DFT results

| formula | symmetry | theory | result |
|---|---|---|---|
| PuSrRb₂O₆ | Fm3̄m | r2SCAN | distance to the next conduction band 1.06 eV; hole mass 7.0 m_e; hole density of states mass 33 m_e; effective density of valence states at 300 K 4.9e+21 per cm³; distance to the next valence band 0.00 eV |
| NpZnKO₅ | C2/c | r2SCAN | distance to the next conduction band 0.00 eV; hole mass 2.1 m_e; hole density of states mass 2.3 m_e; effective density of valence states at 300 K 9e+19 per cm³; distance to the next valence band 0.14 eV |
| PaK₂RbF₈ | I4̄m2 | r2SCAN | distance to the next conduction band 0.00 eV; hole mass 16 m_e; hole density of states mass 15 m_e; effective density of valence states at 300 K 1.4e+21 per cm³; distance to the next valence band 0.01 eV |
| SnCeSr₂O₆ | P2₁/c | r2SCAN | distance to the next conduction band 0.00 eV; hole mass 3.2 m_e; hole density of states mass 4.8 m_e; effective density of valence states at 300 K 2.7e+20 per cm³; distance to the next valence band 0.00 eV |
| Cu₂CeCl₆ | R3 | r²SCAN+rVV10 | distance to the next conduction band 0.08 eV; hole mass 17 m_e; hole density of states mass 16 m_e; effective density of valence states at 300 K 1.6e+21 per cm³; distance to the next valence band 0.00 eV |
| VSrOF₅ | Pbcm | r2SCAN | distance to the next conduction band 0.00 eV; hole mass 23 m_e; hole density of states mass 14 m_e; effective density of valence states at 300 K 1.4e+21 per cm³; distance to the next valence band 0.00 eV |
| Na4UO2(CO3)3 | Cc | r2SCAN | distance to the next conduction band 0.00 eV; hole mass 49 m_e; hole density of states mass 27 m_e; effective density of valence states at 300 K 3.6e+21 per cm³; distance to the next valence band 0.00 eV |
| VCs₃F₈ | P6₃mc | r2SCAN | distance to the next conduction band 0.00 eV; hole mass 6.6 m_e; hole density of states mass 8.3 m_e; effective density of valence states at 300 K 6e+20 per cm³; distance to the next valence band 0.00 eV |
| RbUO₁₁N₃ | R3̄c | r2SCAN | distance to the next conduction band 0.00 eV; hole mass 33 m_e; hole density of states mass 22 m_e; effective density of valence states at 300 K 2.6e+21 per cm³; distance to the next valence band 0.00 eV |
| PuCaK₂O₆ | Fm3̄m | r2SCAN | distance to the next conduction band 1.06 eV; hole mass 5.8 m_e; hole density of states mass 31 m_e; effective density of valence states at 300 K 4.4e+21 per cm³; distance to the next valence band 0.00 eV |
| scheelite-type ScLiF₄ | - | r2SCAN | distance to the next conduction band 0.00 eV; hole mass 5.0 m_e; hole density of states mass 14 m_e; effective density of valence states at 300 K 1.4e+21 per cm³; distance to the next valence band 0.00 eV |
| LaB₃F₁₂ | P6₃/m | r2SCAN | distance to the next conduction band 0.00 eV; distance to the next valence band 0.00 eV |